Calculations on ScPdNiGa in F-43m with PBEsol (remark: without LO-TO splitting) yield a highest Γ-point phonon frequency of 255 cm⁻¹.
Calculations on CdNiF$_{6}$ in R$\bar{3}$ (-1% uniaxial strain along [0001]) with HSE06 yield a theoretical energy band gap of 3.86 eV.
Calculations on Sn2Cd2SeTe3 in R-3m with PET-OMAD-S (machine-learned potential) (remark: without LO-TO splitting) yield a highest Γ-point phonon frequency of 132 cm⁻¹.
With PET-OMAD-S (machine-learned potential), we obtain for Hg$_{3}$Sn$_{3}$Se$_{5}$Te in P4mm a V/N of 25.3 Å³/atom.